1. K2O8IBr in I-4m2: DFT-LDA calculated smallest direct gap 2.510 eV